Computed values

[r2SCAN ΔSCF on r2SCAN+rVV10 geometries] dehydrated a-SiO2 (strained, exposed Si sites, 1.4 free OH nm⁻²), Al atom (in C5H13AlO; bonded to 2 C and O, and to O of the surface) of reacted AlMe2(OiPr) (inserted into a surface Si-O bond), 0.69 nm⁻² coverage (remark: its lab check passed, but had no case like this; one small patch, and a learned potential made the glass; the surface is metastable, as it has a lower form; its calibration, in a metal, may not carry over; other products may be lower): EB(Al 2p3/2) (adsorbate-free surface E_vac = 0, calibrated to one experimental line) = 79.06 eV
[r2SCAN ΔSCF on r2SCAN+rVV10 geometries] amorphous Al2O3 bearing 7.2 OH groups per square nanometer, surface Al atom (bonded to 4 O, and to N of the adsorbate; 1.7 Å below the adsorbate-free surface's top heavy atom) beside intact adsorbed trimethyl(pyrrolidino)silane, 0.90 nm⁻² coverage (remark: its lab check passed, but had no case like this; one small patch, and a learned potential made the glass; the surface is metastable, as it has a lower form; its calibration, in a metal, may not carry over; a bond of the surface opens): EB(Al 2p3/2) (adsorbate-free surface E_vac = 0, calibrated to one experimental line) = 79.97 eV
[RPBE ΔSCF on r2SCAN+rVV10 geometries] clean NiAl(110), surface Al atom (bonded to 6 Ni and 4 Al, and to O of the adsorbate; 0.1 Å above the adsorbate-free surface's top heavy atom; one of 2 alike) beside reacted CO2 (split into O (on Al and Ni) and CO (on Ni)), 1.08 nm⁻² coverage (remark: its lab check passed, but had no case like this; its calibration, in a metal, may not carry over; other products may be lower): Al 2p3/2 BE (vs. EF, one-point calibration to experiment) = 72.87 eV
[PBEsol ΔSCF on r2SCAN+rVV10 geometries] clean RuAl(110), surface Al atom (bonded to 6 Ru and 3 Al, and to Sn of the adsorbate; 0.1 Å below the adsorbate-free surface's top heavy atom; one of 2 alike) beside intact adsorbed Sn(NMe2)4, 1.00 nm⁻² coverage (remark: its lab check passed, but had no case like this; partly dissociated, with a bond stretched by over 18%; its calibration, in a metal, may not carry over; at best metastable, as a reacted form is lower): Al 2p3/2 BE (vs. EF, one-point calibration to experiment) = 71.82 eV
[RPBE ΔSCF on r2SCAN+rVV10 geometries] pristine Al(111), surface Al atom (bonded to 8 Al, and to O of the adsorbate; 0.2 Å above the adsorbate-free surface's top heavy atom) beside the adsorbed product of the step MoO2Cl2 → MoO2Cl* + Cl*, 0.91 nm⁻² coverage (remark: its lab check passed, but had no case like this; not fully relaxed in its magnetic state; the product may have lower forms): Al 2p3/2 BE (vs. EF, one-point calibration to experiment) = 72.90 eV, Al 2p3/2 BE shift from the substrate signal = 0.26 eV
[r2SCAN ΔSCF on r2SCAN+rVV10 geometries] clean AlN(10-10), surface Al atom (bonded to 3 N, and to Cl of the adsorbate; 0.1 Å below the adsorbate-free surface's top heavy atom) beside reacted SiH2Cl2 (split into ClH2Si (on Al and N) and Cl (on Al)), 1.08 nm⁻² coverage (remark: its lab check passed, but had no case like this; its calibration, in a metal, may not carry over; other products may be lower): EB(Al 2p3/2) (adsorbate-free surface E_vac = 0, calibrated to one experimental line) = 78.01 eV
[HSE06 ΔSCF on r2SCAN+rVV10 geometries] clean Si(100)-p(2×2) with buckled dimers, Al atom (bonded to H and 2 C, and to 3 Si of the surface) of intact adsorbed AlHMe2, 0.85 nm⁻² coverage (remark: its lab check passed, but had no case like this; its calibration, in a metal, may not carry over; at best metastable, as a reacted form is lower; less sure, as electrons probably drifted into a level that the hole pulls down): EB(Al 2p3/2) (adsorbate-free surface E_vac = 0, calibrated to one experimental line) = 79.75 eV